## pristine Mo(110), surface Mo atom (bonded to H and 10 Mo, and to Si of the adsorbate; 0.1 Å above the adsorbate-free surface's top heavy atom; one of 2 alike) beside intact adsorbed SiH3(NiPr2), areal coverage of 0.89 per square nanometer
RPBE ΔSCF on r2SCAN+rVV10 geometries results
remark: its lab check passed, but had no case like this; at best metastable, as a reacted form is lower
core-level Mo 3d5/2 binding energy (from the Fermi level, calibrated to one measured line): 227.64 eV
core-level Mo 3d5/2 binding-energy shift (relative to the substrate's own line): -0.25 eV